{"compound": "monoclinic Ta-V-W compound Ta4VW", "space_group": "#12", "method": "r²SCAN", "smallest first-neighbour distance of tantalum [Å]": 2.757, "maximum first-shell bond length around tantalum [Å]": 3.343}
{"compound": "monoclinic Hf3Ta2N5 (hafnium tantalum nitride)", "space_group": "#12", "method": "r²SCAN", "smallest first-neighbour distance of tantalum [Å]": 2.212, "maximum first-shell bond length around tantalum [Å]": 2.352}
{"compound": "TaMoReSe6", "space_group": "Cm", "method": "r2SCAN+D3(BJ)", "smallest first-neighbour distance of tantalum [Å]": 2.554, "maximum first-shell bond length around tantalum [Å]": 2.574}
{"compound": "NiTaNb2W4", "space_group": "C2/m", "method": "r²SCAN", "smallest first-neighbour distance of tantalum [Å]": 2.749, "maximum first-shell bond length around tantalum [Å]": 2.756}
{"compound": "monoclinic TaTe2", "space_group": "#12", "method": "r2SCAN+D3(BJ)", "smallest first-neighbour distance of tantalum [Å]": 2.664, "maximum first-shell bond length around tantalum [Å]": 2.909}
{"compound": "monoclinic WMo2TaO8 (tungsten molybdenum tantalum oxide)", "space_group": "#10", "method": "r²SCAN", "smallest first-neighbour distance of tantalum [Å]": 1.999, "maximum first-shell bond length around tantalum [Å]": 2.028}
{"compound": "monoclinic VSn2TaTe7Se", "space_group": "#6", "method": "r2SCAN+D3(BJ)", "smallest first-neighbour distance of tantalum [Å]": 2.745, "maximum first-shell bond length around tantalum [Å]": 2.809}
{"compound": "TaWMo3", "space_group": "Cm", "method": "r²SCAN", "smallest first-neighbour distance of tantalum [Å]": 2.767, "maximum first-shell bond length around tantalum [Å]": 2.780}